First-principles data

Formula	Symmetry	Case	Theory	Energy difference ΔE with respect to the unstrained lattice [meV per atom]	Average in-plane normal stress (+ tensile, − compressive) [GPa]
SiO2	P21/c	under biaxial strain of -1.6% in the (001) plane	non-SCC DFTB (tight binding)	0.551	-0.550